DFT results

DD-PBE0 on HSE06 geometries run on monoclinic InGaZnO4 (space group P2/m, #10), In vacancy defect, Ga and Zn ordered in rows, charge -2, spin 1/2, on the In site with 6 O at a mean 2.19 Å, about Cs symmetry, nucleus: Zn with 5 O at 1.96 to 2.21 Å, 2.02 Å from the atom with the most spin (remark: the isotropic part lacks core polarization) finished: isotropic ⁶⁷Zn hyperfine coupling a = -17.2 MHz, axial ⁶⁷Zn hyperfine coupling b (A∥ = a + 2b) = 1.93 MHz